formula & symmetry & case & functional & remark & calculated direct band gap [eV] \\
\hline
C26H16O2 & P2_1/c & +2% biaxial strain in the (010) plane & r2SCAN+D3(BJ) & - & 2.006 \\
Ge2Sn2S5Se3 & P3m1 & at 2 GPa & optB88-vdW & doubtful: the gap is so narrow that the bands may be crossed or inverted & 0.751 \\